Compound & Space group & Functional & Remark & Result \\
\hline
P/Ge(111) at +2.5% strain & - & LDA & counted from the hydrogen-terminated face & induced surface stress Δσs 3.39 N/m \\
cubic barium aluminum tantalate (Ba2AlTaO6) & Fm-3m & DFT (r2SCAN) & - & net magnetization 0.0 μB/atom \\
orthorhombic Ru5Gd2B4 & Fmmm & DFT (r2SCAN) & - & computed bandgap energy 0.0 eV \\
Li–O in 400 nm of Ga18In18N36, doped to 3e17 cm⁻³ & - & drift-diffusion with HSE06 capture coefficients and PBE+U band edges corrected to HSE06 & - & open-circuit voltage Voc 1.14 V \\